First-principles data

Compound; System; Functional; Remark; Result
amorphous oxide of Ga and Zn in the atomic ratio 5:1; O atom (bonded to 3 Ga at 1.87 to 1.98 Å), pristine structure from quench run 6; DFT-r2SCAN; "such values missed their lab check; a learned potential made the glass"; "¹⁷O QCC (C_Q) 4.38 MHz; EFG tensor asymmetry 0.82"
a-InGaZnO (In:Ga:Zn = 2:3:1); "O atom (bonded to 1 In and 2 Ga; 3.29 Å from the defect) at interstitial H (charge -1; as H on metal; nearest metals Ga at 1.7 Å, In at 2.2 Å, Ga at 2.8 Å, Zn at 2.9 Å and In at 3.0 Å)"; HSE06 on r²SCAN geometries; "such values missed their lab check; a learned potential made the glass; usually not the lowest form at this charge; includes a lasting rearrangement of the glass"; ¹⁷O QCC (C_Q) 5.10 MHz
amorphous In-Zn oxide (In:Zn = 2:1); "O atom (bonded to 1 In and 3 Zn; 2.69 Å from the defect) at an O vacancy with one H 3.7 Å away (charge -1; as H on metal; the missing O was bonded to 1 In and 2 Zn; the metals nearest to the vacant site are Zn at 1.7 Å, In at 1.8 Å, Zn at 1.8 Å, Zn at 3.0 Å and In at 3.4 Å)"; HSE06 on r²SCAN geometries; "such values missed their lab check; a learned potential made the glass; it may ionize in a larger cell; metals trap two of the electrons, and in HSE06 such forms are almost never as stable as charge +1"; ¹⁷O QCC (C_Q) 2.54 MHz
amorphous oxide of In and Ga in the atomic ratio 2:1; "O atom (bonded to 2 In and 1 Ga; 3.25 Å from the defect) at an O vacancy (charge +2; the missing O was bonded to 3 In; nearest metals In at 2.3 Å, In at 2.6 Å, Ga at 2.9 Å, In at 3.3 Å and Ga at 3.4 Å)"; DFT-r2SCAN; "such values missed their lab check; a learned potential made the glass; the sign means little, as η is near 1"; "¹⁷O QCC (C_Q) -5.11 MHz; EFG tensor asymmetry 0.99"
amorphous In-Ga oxide (In:Ga = 1:5); O atom (bonded to 3 Ga at 1.88 to 1.92 Å), defect-free, quenched sample 7; HSE06 on r²SCAN geometries; "such values missed their lab check; a learned potential made the glass"; ¹⁷O QCC (C_Q) 3.82 MHz
amorphous In-Zn oxide (In:Zn = 1:1); "O atom (bonded to 2 In and 2 Zn; 2.43 Å from the defect) at an O vacancy (charge +2; the missing O was bonded to 2 In and 2 Zn; nearest metals In at 2.1 Å, In at 2.2 Å, Zn at 2.4 Å, Zn at 2.7 Å and Zn at 3.3 Å)"; HSE06 on r²SCAN geometries; "such values missed their lab check; a learned potential made the glass"; ¹⁷O QCC (C_Q) 2.41 MHz